First-principles data

α-Al₂O₃ [R-3c], complex of a Si-on-Al substitution and a Ca-on-Al substitution, defect charge of 0 | r2SCAN meta-GGA (remark: such values missed their lab check, which had only other elements) | initial-state Al 2p binding-energy shift from the perfect crystal (mean over 2 atoms 2.8 Å from the defect's centre) 0.00 eV | initial-state Al 2p binding-energy shift from the perfect crystal (mean over 3 atoms 3.0 Å from the defect's centre) 0.00 eV